[r²SCAN on r²SCAN+rVV10 geometries] non-crystalline InGaZnO4, reaction Ga-O + HF → Ga-F + H-O of one molecule with one Ga-O bond, mean over 3 typical bonds (remark: the same calculation in r2SCAN+rVV10 missed its lab check on reaction energies; a learned potential made the glass; the search is unsure in glasses with a metal; many such bonds gave no path; at some sites the attacked bond doesn't fully break; at some sites it includes a lasting rearrangement of the glass): energy of the product minus that of the free molecule plus the empty glass = -0.26 eV
[r2SCAN meta-GGA] diffusion of the Al self-interstitial in bulk L12 Al3Sc (remark: not checked against measurements): migration barrier Em = 0.07 eV
[B3LYP-D4/C-PCM with no outer waters] [Al(C2H4NO2)2(H2O)2]+ in water, octahedral, singlet, ligand bound by 2 amine N and 2 carboxyl O; ligand, in any protonation state: glycinate: O–H bond length of the H with the most positive partial charge = 0.972 Å, ZPE = 510.2 kJ mol⁻¹, CN of Al = 6
[a collision-limit estimate on ωB97M-V//PBE0-D3(BJ)] gas-phase reaction AlCl2(acac) → AlCl(acac) + Cl, acac: acetylacetonato (remark: not checked against measurements): log10 k∞ (s⁻¹), upper bound, 200 °C = -42.0, log10 k∞ (s⁻¹), upper bound, 300 °C = -31.7, log10 k∞ (s⁻¹), upper bound, 400 °C = -24.4
[PBE0-D3(BJ)//ωB97X-D3(BJ)] SiClI2⁻ formation by electron attachment to gas-phase SiCl2I2 with loss of a neutral chlorine atom (remark: not checked against measurements): thermochemical threshold at 0 K = 1.25 eV
[r²SCAN ΔSCF on r²SCAN+rVV10 geometries] bare m-ZrO2(-111) surface, Cl atom (bonded to Si, and to Zr of the surface) of intact adsorbed SiMe3Cl, coverage 0.75 per nm² (remark: not checked against measurements; at best metastable, as a reacted form is lower): Cl 2p3/2 CLS w.r.t. the Si-bound Cl site of gas-phase TMSCl = -0.01 eV, initial-state part of the Cl 2p3/2 shift (relative to Cl bonded to Si in gaseous SiMe3Cl) = 1.38 eV, final-state (screening) part of the Cl 2p3/2 shift (relative to Cl bonded to Si in gaseous SiMe3Cl) = -1.39 eV
[PBE0-D3(BJ)//ωB97X-D3(BJ)] the gas-phase dissociative electron attachment e⁻ + C6H5Cl → Ph⁻ + Cl, parent molecule: chlorobenzene (remark: not checked against measurements): thermochemical threshold at 0 K = 3.23 eV
[r²SCAN+rVV10] Cu(111) (clean surface), reaction AlEt3 → C6H14Al* + H* (by C-H scission; AlEt3 = triethylaluminium), 0.88 nm² cell (remark: this method missed its lab check on barriers; crowded by its periodic images): energy barrier with respect to the adsorbed state = 0.97 eV, energy of the transition state with respect to the separated reactants = -0.47 eV
[r²SCAN+rVV10] RuCp2 adsorbed on bare Ge(100), with buckled dimers (p(2×2)), coverage 0.78 per nm², intact (remark: this method missed its lab check; partly dissociated, with a bond stretched by over 18%): ΔE_ads (negative means binding) = -1.31 eV
[harmonic transition-state theory on optB88-vdW//rev-vdW-DF2] Mo(NH3)Cl* → Mo(NH2)Cl* + H* on the Mo/N-terminated β-Mo2N(001) surface (remark: the same calculation in rev-vdW-DF2 missed its lab check on barriers): log10 of the forward rate constant in s⁻¹ at 200 °C = 6.2, log10 of the forward rate constant in s⁻¹ at 300 °C = 7.1, log10 of the forward rate constant in s⁻¹ at 400 °C = 7.8
[rev-vdW-DF2//r²SCAN+rVV10] otherwise adsorbate-free GaN(10-10) surface, reaction Al(CH3)2* → AlCH3* + CH3* (decomposition of an adsorbed fragment; the group's CH3 moves to a surface Ga atom that is three or more bonds from its site, and its Al atom bonds to a surface N atom that is two bonds from its site) at two bonded surface atoms (Ga-H and N-Al(CH3)2), 1.32 nm² cell (remark: not checked against measurements): reaction energy (negative = exothermic) = -0.56 eV
[transition-state theory on rev-vdW-DF2//r²SCAN+rVV10] clean 2×1 surface of pseudomorphic Si0.75Ge0.25(001) with the Si in-plane lattice parameter (in-plane strain −1.0%), reaction PH3(g) → PH2* + H* (dissociative adsorption; PH2 goes to the Si atom and H to the Ge atom) at the two atoms of one dimer (bare Si and bare Ge), 2.36 nm² cell (remark: r2SCAN+rVV10 missed its lab check on barriers; one random arrangement of the alloy): log10 r (r in s⁻¹ per free site), from the gas phase at 1 Torr and 400 °C = 3.6, log10 r (r in s⁻¹ per free site), from the gas phase at 1 Torr and 600 °C = 3.3, log10 r (r in s⁻¹ per free site), from the gas phase at 1 Torr and 800 °C = 3.2, log10 r (r in s⁻¹ per free site), from the gas phase at 1 Torr and 1000 °C = 3.1, log10[k(400 °C)/s⁻¹], starting from the adsorbed state = 6.5, log10[k(600 °C)/s⁻¹], starting from the adsorbed state = 7.9
[CCSD(T)//ωB97X-D3(BJ)] electron-induced heterolytic cleavage C2F5I → CF2ICF2⁺ + F⁻ in the gas phase, parent molecule: pentafluoroiodoethane (remark: not checked against measurements): thermochemical threshold at 0 K = 10.45 eV
[rev-vdW-DF2//r²SCAN+rVV10] Ru(0001) (clean surface), full inhibitor layer of methoxytrimethylsilane (bound by SiMe3(OMe) → SiC4H11O* + ½ H2), 1.57 nm² cell, 2.5 molecules per nm² (remark: r2SCAN+rVV10 missed its lab check on layers' densities and losses; a molecule has in effect broken): mean energy of reaction per molecule = -0.95 eV, reaction energy of putting back the most weakly held molecule = -0.59 eV
[r2SCAN meta-GGA] α-quartz SiO2 in P3221, As on Si's site next to F on O's site, in its lowest form at each charge (remark: not checked against measurements): relaxation volume in charge state -2 with the Fermi level at the valence band maximum = 10.6 Å3, relaxation volume of the defect with charge -2, electron chemical potential at the CBM = -19.2 Å3, rate of change of the formation energy with equibiaxial tensile strain in (001), charge -2, Fermi level at the top of the valence band = -80 meV/%, dE_f/dε for uniaxial stress ∥ [100] (ε > 0 in tension, q = -2, EF = E_VBM, min. over orientations) = -62 meV/%, upper limit over orientations of the formation energy vs. tensile strain slope, uniaxial stress along [100], charge -2, Fermi energy at the valence band edge = 5 meV/%
[rev-vdW-DF2] the reaction 2 TiAl(s) + H2(g) → TiAl2(s) + TiH2(s) (remark: not checked against measurements): electronic energy of reaction = -1.23 eV, free energy change of the reaction at 200 °C, 1 bar of each gas = -0.45 eV, free energy change of the reaction at 300 °C, 1 bar of each gas = -0.31 eV, free energy change of the reaction at 400 °C, 1 bar of each gas = -0.16 eV
[HSE06 on r²SCAN geometries] amorphous In2O3 (a-In2O3), O atom (bonded to 4 In; 2.94 Å from the defect) at interstitial H (charge -1; as H on metal; nearest metals In at 1.8 Å, In at 1.9 Å, In at 3.2 Å, In at 3.3 Å and In at 3.4 Å) (remark: such values missed their lab check; a learned potential made the glass; usually not the lowest form at this charge; includes a lasting rearrangement of the glass): ¹⁷O NMR quadrupolar coupling parameter C_Q = -1.15 MHz
[rev-vdW-DF2] SiH3Cl(ads) on the mixed Ni–Si termination of NiSi(010) (unit cell edges b < a < c) (remark: some starts fell apart, so it may be short-lived): minimum adsorbate–surface Si–Ni distance = 2.28 Å, minimum adsorbate–surface H–Ni distance = 1.60 Å, longest Si-H bond length in the adsorbate = 1.71 Å, Si–Cl bond length in the adsorbate = 2.10 Å
[DFT-LDA] polar orthorhombic (Pca21) HfO2 with Sc on 6.25% of the cation sites and compensating vacancies on 1.56% of the O sites, stress-free, one quasi-random Hf30Sc2O63 cell, uniform polarization reversal with oxygen crossing the cation planes, through Pbcm (remark: the same calculation in r2SCAN+rVV10 missed its lab check; real films switch at far lower fields): Ec,int from the path's maximum slope, forward direction = 19.6 MV/cm, Ec (intrinsic, max. path slope, backward) = 19.4 MV/cm
[HSE06 hybrid DFT] beta-Ga2O3 in C2/m, Cu on Ga's site, on the Ga site with 6 O neighbours at a mean 2.00 Å, net spin 3 μB at charge +1 and 2 μB at charge 0 (remark: the host also self-traps holes; from an extrapolated curve; such barriers missed their lab check, and real ones can be far lower): nonradiative hole capture barrier in the Marcus approximation, charge state 0 before capture = 0.12 eV
[DFT (PBEsol)] rutile TiO2–SiO2 with (110) superlattice ordering, 1 and 1 cation planes in turn, stress-free, space group Pmm2, the ideal rutile cell's axes a ≤ b (remark: the same calculation in PBEsol on the r2SCAN+rVV10 structure missed its lab check): high-frequency dielectric constant along a = 5.36, ε∞ along b = 5.36, ε∞ (E ∥ c) = 6.19
[ωB97M-V//ωB97X-D3(BJ)] gaseous CuCp(C2Me2), name: (2-butyne)(cyclopentadienyl)copper: C 2p component of the MO emptied upon vertical ionization = 74 %, Cu 3d component of the MO emptied upon vertical ionization = 24 %, r_rms (ionized orbital, vertical ionization) = 1.9 Å
[r²SCAN+rVV10] ClF/hydroxylated α-Al2O3(0001), bridging OH density 15.3 nm⁻², coverage 0.73 per nm², intact (remark: not checked against measurements): ΔE_ads (negative means binding) = -0.97 eV
[B2GP-PLYP-D3(BJ)//ωB97X-D3(BJ)] gas-phase ion-pair formation e⁻ + tmeda → CH2NMe2⁺ + CH2NMe2⁻ + e⁻, parent molecule: tetramethylethylenediamine (remark: not checked against measurements): thermochemical threshold at 0 K = 8.73 eV
[r2SCAN meta-GGA] N vacancy near the interface of Al0.25Ga0.75N strained in-plane to the GaN(0001) lattice, 1.6 Å into the Al0.25Ga0.75N from interface 2, the N face, (000-1), of GaN against Al0.25Ga0.75N, at a site bonded to 1 Al + 3 Ga (remark: one site in one model; one charge is only metastable; the same calculation in HSE06 missed its lab check): +3/+2 CTL relative to the GaN VBM = -0.10 eV, +3/+1 CTL relative to the GaN VBM = -0.11 eV, +2/+1 CTL relative to the GaN VBM = -0.13 eV, +1/0 CTL relative to the GaN VBM = 2.47 eV, 0/-1 CTL relative to the GaN VBM = 2.72 eV
[HSE06+rVV10 on r²SCAN+rVV10 geometries] single Ag atom on freestanding graphene with a double vacancy (remark: the same calculation in r2SCAN+rVV10 missed its lab check): binding energy at the most stable site, relative to the free atom (positive = bound) = 2.85 eV, energy at the penetration transition state, referenced to the free atom = -0.64 eV, lowest-energy-site energy with respect to an adatom on the pristine monolayer = -2.67 eV, saddle-point energy for permeation through the sheet, relative to an adatom on the pristine sheet = -0.46 eV
[ωB97M-V/SMD//B3LYP-D4] the aqueous cleavage of the Si-N bond of Si(NH2)3-NH2 (a cluster model of silicon nitride) by HCl, 3 further explicit waters, etchant at 1 mol/L, its parts already together, direct path with no adduct (remark: this method missed its lab check; the change with temperature is unreliable; a lower path may exist; ωB97M-V's Si-N barriers are far below those from measured etch rates): activation free energy at 80 °C (largest rise from the reactants or any earlier minimum) = 49.1 kJ mol⁻¹, decadic logarithm of the Eyring–Polanyi rate per bond in s⁻¹ at 80 °C with the pre-formed etchant complex at 1 mol dm⁻³ = 5.6
[HSE06-D3(BJ)//r²SCAN+rVV10] β-Si3N4(0001) with 6.0 NH2 and 6.0 NH per nm², reaction N-H* + N-SiCl3* → (N)2SiCl2* + HCl (later ligand exchange; following N-H* + SiCl4 → N-SiCl3* + HCl; the grafted Si is bonded to one NH of the surface), 1.50 nm² cell (remark: not checked against measurements): overall reaction energy, products separated = 1.19 eV, surface reaction energy excluding product desorption = 0.25 eV, energy cost of desorbing the gaseous product from the surface = 0.95 eV
[RPBE//rev-vdW-DF2] bond scission of adsorbed CH2CO that gives CH2C* and O* on molybdenum (321) (remark: not checked against measurements): reaction energy E_rxn, non-interacting separate adsorbates = -1.51 eV
[HSE06 hybrid DFT] wurtzite GaN with Sc on 16.7% of the cation sites, stress-free, one quasi-random Ga40Sc8N48 cell (remark: not checked against measurements): static k value perpendicular to the c-axis at fixed strain = 9.81, static dielectric constant along c at fixed strain = 11.39
[DLPNO-CCSD(T)/CBS//B3LYP-D4 plus ωB97M-V/SMD solvation] reaction Si(GeH3)F2-H + F⁻ (Si-H cleavage, aqueous, SiGe cluster model), 3 further explicit waters, etchant at 1 mol/L, an alternative to the lowest path found, associative path (remark: this method missed its lab check; rough, as a constrained structure stands in for a saddle): activation free energy at 25 °C (largest rise from the reactants or any earlier minimum) = 94.0 kJ mol⁻¹
[r²SCAN+rVV10] a-HfO2 (6.7 OH/nm²), reaction [C2H3O2]* + Hf(MeCp)2Me(OMe) → Me* + [C2H3O2]Hf(MeCp)2(OMe)* (Hf(MeCp)2Me(OMe) = methoxo(methyl)bis(methylcyclopentadienyl)hafnium) at a full inhibitor layer of acetic acid (bound by AcOH + OH* → C2H3O2* + H2O; 6.7 per nm²), 1.19 nm² cell (remark: not checked against measurements; one patch of a glass that a learned potential made; other bonds change too): energy of the transition state with respect to the separated reactants = 1.04 eV, energy barrier with respect to the adsorbed state = 1.92 eV, ΔE_rxn (separated reactants → adsorbed products) = 0.88 eV